Computed values

missing O atom with 2 F atoms added, near the boundary of amorphous HfO₂ on amorphous In₃GaZn₂O₈ (depth in a-HfO₂ = 0.0 Å, relative to interface 2) was studied in DFT-HSE06 (remark: one site in one model; includes a wider rearrangement of the stack; a lower structure may be missing; not checked against measurements), where its E_bind (>0 if bound) with respect to 2 separate F_i at 5.7 Å inside a-HfO₂, E_F at the a-In₃GaZn₂O₈ valence-band maximum equals 2.49 eV and its F binding energy, positive when bound, referenced to 2 separate F_i 5.7 Å into a-HfO₂, E_F at mid-gap of a-In₃GaZn₂O₈ equals 1.21 eV.